Calculated properties

At the HSE06 hybrid DFT level, the (11-20) trigonal MnFeCoNi surface (P3m1) (6.1 Å film) shows a density of states within about 0.2 eV of the Fermi level of 0.274 states/eV per atom, a spin polarisation near the Fermi level of -10.04 % and a largest spin moment on one atom of 4.226 μB. According to r2SCAN meta-GGA, a 2D form of triclinic AgP2F12 (P-1) (2 layers) (remark: doubtful: the average over energy may be far from the value at the Fermi level itself, and can even change the other way) has a density of states within about 0.2 eV of the Fermi level of 0.367 states/eV per atom. At the MS-PBEl level, the (100) tetragonal VW4Si3 surface (I4/mcm) (9.6 Å film) shows a density of states within about 0.2 eV of the Fermi level of 0.686 states/eV per atom. According to DFT (PBEsol), hexagonal Mg3La (P63/mmc) has a density of states within about 0.2 eV of the Fermi level of 0.919 states/eV per atom. According to DFT-LDA, the (100) surface of NiAsS (Pca21) (11.2 Å film) has a density of states within about 0.2 eV of the Fermi level of 0.495 states/eV per atom. At the HSE06 hybrid DFT level, a (001) thin film of europium vanadate (EuVO4) (about 11 Å thick, with S for the outermost O) (remark: doubtful: the run may have ended in a false, metastable or unconverged electronic or spin state) shows a density of states within about 0.2 eV of the Fermi level of 0.319 states/eV per atom, a spin polarisation near the Fermi level of 88.02 % and a largest spin moment on one atom of 6.485 μB. At the MS2 level, the (101) tetragonal iron hemiboride surface (4.8 Å film) shows a density of states within about 0.2 eV of the Fermi level of 0.629 states/eV per atom, a spin polarisation near the Fermi level of -9.90 % and a largest spin moment on one atom of 2.632 μB. According to r2SCAN meta-GGA, the (11-20) surface of Mg2Pd4AuBi (R-3m) (11.3 Å film) has a density of states within about 0.2 eV of the Fermi level of 0.432 states/eV per atom. According to DFT (PBEsol), the (001) surface of rock-salt TaC (Fm-3m) (6.7 Å film) has a density of states within about 0.2 eV of the Fermi level of 0.331 states/eV per atom. At the MS-B86bl level, the (10-10) surface of BaPd2Au (R-3m) (6.7 Å film) shows a density of states within about 0.2 eV of the Fermi level of 0.409 states/eV per atom. At the HSE06 hybrid DFT level, the (100) orthorhombic TiV5 surface (Cmmm) (4.3 Å film) shows a density of states within about 0.2 eV of the Fermi level of 0.733 states/eV per atom. At the vdW-DF2 level, the (100) monoclinic Au8Zn2Sn surface (C2/m) (21.2 Å film) shows a density of states within about 0.2 eV of the Fermi level of 0.287 states/eV per atom. According to r2SCAN meta-GGA, a (001) thin film of IrSbAs (about 9 Å thick (on the ordered crystal's own axes), with P for the outermost As) has a density of states within about 0.2 eV of the Fermi level of 0.422 states/eV per atom. At the HSE06 hybrid DFT level, orthorhombic Sr2Pd2Ga (Fdd2) shows a density of states within about 0.2 eV of the Fermi level of 0.433 states/eV per atom. According to DFT-LDA, PuTe (Fm-3m) has a density of states within about 0.2 eV of the Fermi level of 4.231 states/eV per atom, a mean Fermi velocity of 0.665 10⁵ m/s, a spin polarisation near the Fermi level of 93.68 % and a largest spin moment on one atom of 5.212 μB. According to r2SCAN meta-GGA, a (11-20) film of TaMo2C (about 8 Å thick (on the ordered crystal's own axes), with V for the outermost Mo) has a density of states within about 0.2 eV of the Fermi level of 0.764 states/eV per atom, a spin polarisation near the Fermi level of 12.72 % and a largest spin moment on one atom of 1.110 μB. According to HSE12s, the (101) tetragonal Ti4VGe3 surface (I4/mcm) (8.8 Å film) has a density of states within about 0.2 eV of the Fermi level of 0.573 states/eV per atom. At the HSE06 hybrid DFT level, orthorhombic PdGa3 (Cmcm) shows a density of states within about 0.2 eV of the Fermi level of 0.201 states/eV per atom. At the DFT (PBEsol) level, orthorhombic Zr2CrN3 (Immm) shows a density of states within about 0.2 eV of the Fermi level of 0.313 states/eV per atom, a spin polarisation near the Fermi level of -15.63 % and a largest spin moment on one atom of 2.247 μB. According to DFT (PBEsol), the (0001) hexagonal BaMg3 surface (P63/mmc) (5.4 Å film) (remark: doubtful) has a density of states within about 0.2 eV of the Fermi level of 0.731 states/eV per atom. At the WC level, the (11-20) rhombohedral AuIn2Sn2Sb surface (R-3m) (5.4 Å film) (remark: doubtful) shows a density of states within about 0.2 eV of the Fermi level of 0.577 states/eV per atom. According to PBEsol+SOC, tetragonal CaMnIrGe2 (I-4m2) has a density of states within about 0.2 eV of the Fermi level of 0.354 states/eV per atom, a largest spin moment on one atom of 2.756 μB and a largest orbital moment on one atom, in size of 0.066 μB. At the r2SCAN meta-GGA level, a (100) thin film of Ba3Pd7In2 (about 14 Å thick (on the ordered crystal's own axes), with Mg for the outermost In) (remark: doubtful: a label or description may not fit the structure that was computed) shows a density of states within about 0.2 eV of the Fermi level of 0.402 states/eV per atom. At the DFT (PBEsol) level, the (001) monoclinic Fe3Co2Ni7 surface (C2) (6.0 Å film) shows a density of states within about 0.2 eV of the Fermi level of 1.104 states/eV per atom and a largest spin moment on one atom of 2.860 μB.